Calculated properties

Formula & Space group & System & Functional & Remark & Result \\
\hline
lead selenide Pb$_6$Se$_5$ & C2/m & Bi substitutional on Pb (site 2 of 2), 1 in 18 & SOGGA & doubtful: the cells may differ in a second way, such as a distortion that only some of them made, so their differences needn't come from the stated change & density of states within about 0.4 eV of the Fermi level 0.250 states/eV per atom \\
Ru-Ni-Cu-Al compound Ru$_2$NiCuAl$_4$ & Cm & Fe substitutional on Ni, 1 in 4 & GGA-PBEsol & - & substitution energy 0.61 eV \\
BaSn2O3 & C2/c & - & GGA-PBEsol & without LO-TO splitting & top optical phonon 597 cm⁻¹ \\
Al4Zr2C5 & R-3m & Fe substituting for Al (site 2 of 2), 1 in 12 & GGA-PBEsol & - & substitution energy 1.29 eV \\
Zn5Se4Te & Cm & Fe substituting for Zn (next to 3 Se and 1 Te), 1 in 15 & r2SCAN meta-GGA & - & substitution energy 1.22 eV \\
potassium sodium zinc selenide KNaZnSe$_2$ & - & (001)-oriented film, about 8 Å thick (on the ordered crystal's own axes), with Te for the outermost Se & r2SCAN meta-GGA & - & ionization potential 4.94 eV \\
tantalum molybdenum rhenium selenide TaMoReSe$_6$ & - & two-dimensional crystal & GGA-PBEsol & - & electron affinity 4.05 eV \\
titanium digermanide & - & (0001)-oriented film, about 11 Å thick, with V for the outermost Ti & GGA-PBEsol & - & work function 4.38 eV \\
Nb-Sn compound Nb$_5$Sn & Cmmm & (100) surface plane, 9.2 Å film & AM05 & - & work function 4.17 eV \\
Pt-Pd-Zn compound Pt$_5$Pd$_2$Zn & Pbam & - & TASK & - & density of states within about 0.4 eV of the Fermi level 1.000 states/eV per atom \\
Sc4IrBi2 intermetallic & I4/mcm & - & GGA-PBEsol & - & lowest optical phonon at the zone centre (negative if imaginary) 59.27 cm⁻¹ \\
calcium copper oxide CaCu$_2$O$_3$ & Pmmn & (100) surface plane, 6.1 Å film & GGA-PBEsol & - & work function 4.00 eV \\